Calculated properties

Formula  Symmetry  Case  Theory  Mean density of states in a window of roughly ±0.4 eV centred on E<sub>F</sub> [states/eV per atom]
IrPd<sub>3</sub>  I4/mmm  neutral V<sub>Pd</sub> (site 1 of 2), 32-atom supercell  DFT-r2SCAN  1.405